HSE06 + spin-orbit coupling predicts that mobile holes (h⁺) in CuAu-ordered GaAs₀.₅P₀.₅ has a Seebeck coefficient S at T = 300 K and doping concentration 1e+18 cm⁻³ of 446 uV/K, a Seebeck coefficient S at T = 300 K and doping concentration 1e+19 cm⁻³ of 259 uV/K, a Seebeck coefficient S at T = 300 K and doping concentration 1e+20 cm⁻³ of 111 uV/K and a Seebeck coefficient S at T = 300 K and doping concentration 1e+21 cm⁻³ of 39 uV/K.
r²SCAN predicts that SrCaMgSi2O7 (space group P21) (at 300 K) has a phonon thermal conductivity along the a axis of 0.96 W m-1 K-1, a κph ∥ b of 1.6 W m-1 K-1 and a c-axis lattice thermal conductivity of 1.6 W m-1 K-1.
r²SCAN gives orthorhombic AgInSnS₄ (space group #74) (remark: without LO-TO splitting) a highest Γ-point phonon frequency of 352 cm⁻¹.
r²SCAN predicts that rhombohedral Rh₃Pb₂Se₂ (space group #166) has a superconducting gap Δ of 0.091 meV, a London penetration depth λL of 92 nm, a SC coherence length (ξ) of 550 nm, a phonon-enhanced Sommerfeld coefficient of 10 mJ/(K² mol of formula units), a total density of states at EF (spin up + spin down) of 0.41 per eV per atom and an intraband plasma frequency Ωp of 2.6 eV.
r²SCAN gives tetragonal SrCa₂BN₃ (space group #123) an average energy of the polar longitudinal-optic modes of 56 meV.
r²SCAN gives Ba3GeO5 (space group R3m) (remark: signs depend on the cell's orientation) a SHG coefficient d22 of -1.76 pm/V, a SHG coefficient d33 of 1.46 pm/V and a SHG coefficient d31 of -0.96 pm/V.
r2SCAN+U and HSE06 gives monoclinic NaMoF₆ (space group #12) (remark: has imaginary modes) an ε∞ of 1.95, an ionic part of the relative permittivity of 2.26, an index of refraction of 1.40, a n_max − n_min of 0.007, an electronic zero-frequency reflectivity R(0) of 0.027 and an αel of 7.61 Å³ per formula unit.
r²SCAN gives orthorhombic MgSiO₃ (space group #61) a one-dimensional r.m.s. amplitude of vibration of magnesium atoms at 298 K of 0.074 angstrom, a one-dimensional r.m.s. amplitude of vibration of silicon atoms at 298 K of 0.059 angstrom and a one-dimensional r.m.s. amplitude of vibration of oxygen atoms at 298 K of 0.074 angstrom.